formula, symmetry, system, theory, remark, ¹⁷O A-tensor eigenvalue of smallest magnitude [MHz], intermediate-magnitude principal value of the ¹⁷O hyperfine tensor [MHz], oxygen-17 hyperfine interaction tensor eigenvalue farthest from zero [MHz], core contribution to the ¹⁷O Fermi contact term [MHz]
alpha-Al2O3, "R-3c, rhombohedral", "gallium atom occupying an aluminum lattice site complexed with an oxygen vacancy, charge +1, spin 1/2, about C1 symmetry, nucleus: O with 3 Al at 1.86 to 1.97 Å and 1 Ga at 1.90 Å, 1.9 Å from the atom with the most spin", HSE06, this charge is never the stable one, -14.1, -14.2, -32.1, 4.52